AlVC2 (R3m), (11-20) surface, 8.1 Å film
functional: PBE
E_vac − E_VBM: 4.54 eV

WMoSe3Te, sheet
functional: optB86b-vdW
remark: doubtful
E_vac − E_VBM: 5.48 eV

TaW3S8, sheet
functional: PBE
heat of formation: -0.88 eV/atom

HfSc5FeSb2 (Amm2, orthorhombic)
functional: PBE
calculated energy gap: 0.00 eV

ordered Ge0.75Si0.25 (C2/m, monoclinic), under +0.8% of biaxial strain in the (100) plane ({111} on the underlying cubic axes)
functional: PBEsol
unit cell dimension a: 7.951 Å
unit-cell edge length b: 8.013 Å
unit cell dimension c: 6.870 Å

ordered HfS0.5SeTe0.5 (Pm, monoclinic), neutral antisite Se on the S sublattice, 24-atom cell, from the pure elements
functional: rev-vdW-DF2
remark: doubtful: it includes the strain energy of another functional's geometry
defect formation energy: 0.58 eV

ordered Sn0.2Si0.8C (Cm, monoclinic), neutral vacancy on the C sublattice (site 3 of 5), 30-atom cell
functional: r²SCAN
total spin magnetic moment of the cell: 1.954 Bohr magnetons
largest on-site spin moment: 0.093 Bohr magnetons

BeCl2 (P-3m1)
functional: r²SCAN+D3(BJ)
unit cell dimension a: 3.239 Å
unit cell dimension c: 5.686 Å
D_calc: 2.568 g/cm^3
average distance from each atom to its closest neighbor: 2.251 Å
mean layer spacing: 5.686 Å
measured: BeCl2 (phase not stated): density = 1.899 g/cm³ (298 K)